Calculated properties

Compound  Symmetry  Method  Optical reflectivity R at 450 nm [%]  Optical reflectivity R at 550 nm [%]  Optical reflectivity R at 633 nm [%]  Optical reflectivity R at 650 nm [%]
Ni10GeB3  Fm-3m, No. 225  DFT-r2SCAN  45  55  57  57
Ta-Rh compound TaRh2  I41/amd, No. 141  DFT-r2SCAN  60  62  62  62
barium lanthanum copper silicide BaLaCuSi3  Fmmm, No. 69  DFT-r2SCAN  44  42  44  43
Y3N2S  P-3m1  DFT-r2SCAN  12  9  21  26
Ba-Au-Ga-Bi compound Ba2Au3Ga4Bi  P-4m2, No. 115  DFT-r2SCAN  54  56  57  57
Ca4PtN  C2/c  DFT-r2SCAN  25  28  37  41
lanthanum yttrium arsenide La2YAs3  I4/mmm, No. 139  r²SCAN+rVV10  34  33  35  35
ScHfZn3  Cmcm  DFT-r2SCAN  40  47  54  56
calcium rhodium iridium phosphide Ca2RhIr3P4  P-4m2, No. 115  DFT-r2SCAN  39  50  55  56
Sr-Pt-Sn compound Sr2PtSn6  Amm2, No. 38  DFT-r2SCAN  49  53  59  59
Ir-Pd-Sn compound Ir3PdSn4  P2/m, No. 10  DFT-r2SCAN  48  55  58  58
copper gallium silicide Cu8Ga2Si  C2/m, No. 12  DFT-r2SCAN  56  61  68  70
calcium nickel silicide Ca4Ni4Si3  Cmcm, No. 63  DFT-r2SCAN  46  48  56  57
LaPt2Zn3  C2/m  DFT-r2SCAN  49  58  65  66
calcium scandium nickel silicide CaScNi2Si4  Amm2, No. 38  DFT-r2SCAN  47  46  44  43
Sc8GeP3Se4  R-3m, No. 166  DFT-r2SCAN  32  33  34  34
YGeSi  Cmcm  DFT-r2SCAN  49  48  52  53
Ca-Pd-Pt compound CaPdPt2  R-3m, No. 166  DFT-r2SCAN  56  65  65  65
Sc3Se2S2  C2/m, No. 12  DFT-r2SCAN  28  20  16  15
La3PSe2  Immm, No. 71  r²SCAN+rVV10  23  16  8  7
Ta2NbIn  P4/mmm  DFT-r2SCAN  55  55  56  56
Ni3AuGe6  R-3m  DFT-r2SCAN  59  60  61  62
Mo2GeB  P63/mmc, No. 194  DFT-r2SCAN  43  48  56  57
La-Cu compound LaCu2  I41/amd, No. 141  DFT-r2SCAN  44  62  71  71
ErMg2 Laves phase  -  DFT-r2SCAN  57  47  51  54
Mo-Al compound Mo3Al8  C2/m, No. 12  DFT-r2SCAN  52  50  49  49
La2AuGe3  Fmmm  DFT-r2SCAN  43  46  48  48
Ta4Nb4Tc  I4/mmm  DFT-r2SCAN  56  53  53  53
titanium tungsten phosphide TiWP  P-62m, No. 189  DFT-r2SCAN  55  60  56  55
MgPd7Si2  I4/mmm  DFT-r2SCAN  54  60  62  62
Ta-W-Pd compound Ta4W3Pd  Pmmm, No. 47  DFT-r2SCAN  53  60  63  63
Sc-Mn-Ru compound ScMnRu  Imma, No. 74  DFT-r2SCAN  57  56  58  58